Computed values

amorphous GeS2, reaction Ge-S + H2 → Ge-H + H-S of one molecule with one Ge-S bond, at one 2.14 Å bond picked for a low product, with the attacked Ge bonded to 3 S, and the leaving S to 2 Ge at an angle of 104° to the bond by r2SCAN+rVV10 (remark: not checked against measurements; a learned potential made the glass) -> energy of the molecule beside the bond before it reacts (relative to the free gas and the empty glass) -0.09 eV
silicon (amorphous, hydrogenated, 10 at.% H, cell formula H12Si108), reaction Si-Si + CH3OH → Si-OCH3 + H-Si of one molecule with one Si-Si bond, at one 2.45 Å bond picked for a low transition state, with the attacked Si bonded to 1 H and 3 Si, and the leaving Si to 4 Si at angles of 109°, 119° and 122° to the bond by r2SCAN on r2SCAN+rVV10 geometries (remark: not checked against measurements; a learned potential made the glass; some cells of the glass have a lower form) -> energy of the molecule beside the bond before it reacts (relative to the free gas and the empty glass) -0.16 eV
organosilicate glass (SiCOH) with one methyl group to each Si (modelled as Si22C22O33H66), reaction Si-CH3 + H2S → Si-SH + CH4 of one molecule with one Si-CH3 bond, at one 1.85 Å bond picked for a low transition state, with the attacked Si bonded to 2 O and 2 C, and the leaving C to 3 H and 1 Si at angles of 111°, 111° and 113° to the bond by PBE0-D3(BJ) on r2SCAN+rVV10 geometries (remark: not checked against measurements; the glass is a bond-switching model) -> energy of the molecule beside the bond before it reacts (relative to the free gas and the empty glass) -0.37 eV
amorphous Si28B6P4O75 (BPSG, 3 B : 2 P : 14 Si), reaction B-O + CH3OH → B-OCH3 + H-O of one molecule with one B-O bond, one representative bond, r = 1.36 Å, attacked atom B (neighbors O ×3), leaving atom O (neighbors B ×1, Si ×1, bond angle 124°) by PBE0-D3(BJ) on r2SCAN+rVV10 geometries (remark: not checked against measurements; the glass is a bond-switching model) -> energy of the molecule beside the bond before it reacts (relative to the free gas and the empty glass) -0.59 eV
Si-rich a-SiN:H with 13 at.% H (Si52N56H16 model), reaction Si-H + NH3 → Si-NH2 + H2 of one molecule with one Si-H bond, for a single site chosen for its low-energy transition state, bond length 1.49 Å, the Si under attack bound to 2 H and 2 N and the departing H to 1 Si by r2SCAN+rVV10 (remark: not checked against measurements; the glass is a bond-switching model) -> energy of the molecule beside the bond before it reacts (relative to the free gas and the empty glass) -0.27 eV
a-Y2O3, reaction Y-O + NH3 → Y-NH2 + H-O of one molecule with one Y-O bond, one representative scissile bond (2.16 Å), attacked Y centre bound to 6 O, leaving-group O bound to 4 Y at 87°, 100° and 105° to the scissile bond by r2SCAN+rVV10 (remark: not checked against measurements; a learned potential made the glass; other bonds change too; the search is unsure in glasses with a metal; includes a lasting rearrangement of the glass) -> energy of the molecule beside the bond before it reacts (relative to the free gas and the empty glass) 1.51 eV
non-crystalline SiO2 with 1 mol of OH per 6 mol of Si (simulation cell Si36O75H6), reaction Si-OH + CH3OH → Si-OCH3 + H2O of one molecule with one Si-OH bond, at one 1.61 Å bond in a linkage with Si–O–H angle 120°, chosen for a low saddle-point energy, nearest neighbours 4 O for the attacked Si and 1 H plus 1 Si for the leaving O by r2SCAN+rVV10 (remark: not checked against measurements; the glass is a bond-switching model) -> energy of the molecule beside the bond before it reacts (relative to the free gas and the empty glass) -0.49 eV
a-HfSiO4, reaction Hf-O + H2S → Hf-SH + H-O of one molecule with one Hf-O bond, one bond chosen for product stability, 1.97 Å long, coordination 6 O at the attacked Hf and 2 Hf at the leaving O, angle at that O 107° by r2SCAN+rVV10 (remark: not checked against measurements; a learned potential made the glass; other bonds change too; the search is unsure in glasses with a metal) -> energy of the molecule beside the bond before it reacts (relative to the free gas and the empty glass) -1.07 eV
amorphous Si42C10O64 cell representing H-free SiOC with 9 at.% C, reaction Si-C + CH3OH → Si-OCH3 + H-C of one molecule with one Si-C bond, for a single site chosen for its low-energy transition state, bond length 2.05 Å, the Si under attack bound to 2 O and 2 C and the departing C to 4 Si, Si–C–Si angles to the bond 100°, 101° and 113° by rev-vdW-DF2 on r2SCAN+rVV10 geometries (remark: not checked against measurements; the glass is a bond-switching model) -> energy of the molecule beside the bond before it reacts (relative to the free gas and the empty glass) -0.51 eV
densified glassy SiO2, reaction Si-O + HCl → Si-Cl + H-O of one molecule with one Si-O bond, site selected as typical, Si–O distance 1.63 Å, first shell of 4 O for the attacked Si and 2 Si for the leaving O, Si–O–Si = 124° by r2SCAN+rVV10 (remark: not checked against measurements; the glass is a bond-switching model) -> energy of the molecule beside the bond before it reacts (relative to the free gas and the empty glass) 1.32 eV
a-WO3, reaction W-O + HF → W-F + H-O of one molecule with one W-O bond, at one 1.71 Å bond picked for a low transition state, with the attacked W bonded to 5 O, and the leaving O to 1 W by PBE0-D3(BJ) on r2SCAN+rVV10 geometries (remark: not checked against measurements; a learned potential made the glass; its cells are open ones, with large voids; the search is unsure in glasses with a metal) -> energy of the molecule beside the bond before it reacts (relative to the free gas and the empty glass) -0.31 eV
Si30B8O72 model of borosilicate glass with four B for every 15 Si, reaction B-O + HCl → B-Cl + H-O of one molecule with one B-O bond, one site chosen for a low-lying TS, bond length 1.37 Å, attacked B neighbors: 3 O, leaving O neighbors: 1 B + 1 Si, B–O–Si angle: 130° by PBE0-D3(BJ) on r2SCAN+rVV10 geometries (remark: not checked against measurements; the glass is a bond-switching model) -> energy of the molecule beside the bond before it reacts (relative to the free gas and the empty glass) -0.47 eV
a-GeO2, reaction Ge-O + HCl → Ge-Cl + H-O of one molecule with one Ge-O bond, single reaction site picked for a low TS: breaking bond 1.75 Å, first shell of attacked Ge 4 O, first shell of leaving O 2 Ge, angle at leaving atom 128° by r2SCAN+rVV10 (remark: not checked against measurements; a learned potential made the glass) -> energy of the molecule beside the bond before it reacts (relative to the free gas and the empty glass) -0.48 eV
a-La2Si2O7, reaction Si-O + HF → Si-F + H-O of one molecule with one Si-O bond, site selected as typical, Si–O distance 1.66 Å, first shell of 4 O for the attacked Si and 2 Si for the leaving O, Si–O–Si = 118° by rev-vdW-DF2 on r2SCAN+rVV10 geometries (remark: not checked against measurements; a learned potential made the glass; other bonds change too; the search is unsure in glasses with a metal) -> energy of the molecule beside the bond before it reacts (relative to the free gas and the empty glass) 0.22 eV
a-ZrSiO4, reaction Si-O + NH3 → Si-NH2 + H-O of one molecule with one Si-O bond, site selected as typical, Si–O distance 1.64 Å, first shell of 4 O for the attacked Si and 2 Si for the leaving O, Si–O–Si = 120° by r2SCAN+rVV10 (remark: not checked against measurements; a learned potential made the glass; other bonds change too; the search is unsure in glasses with a metal) -> energy of the molecule beside the bond before it reacts (relative to the free gas and the empty glass) -0.61 eV
OSG network (SiCOH) of composition Si30C10O55H30 with a third as many CH3 groups as silicon atoms, reaction Si-CH3 + CH3OH → Si-OCH3 + CH4 of one molecule with one Si-CH3 bond, at one typical 1.83 Å bond, attacked Si bonded to O at 1.61, 1.63, 1.65 Å and C at 1.83 Å, leaving C bonded to 3 H and 1 Si at 110°, 111° and 112° to the bond by rev-vdW-DF2 on r2SCAN+rVV10 geometries (remark: not checked against measurements; the glass is a bond-switching model) -> energy of the molecule beside the bond before it reacts (relative to the free gas and the empty glass) -0.46 eV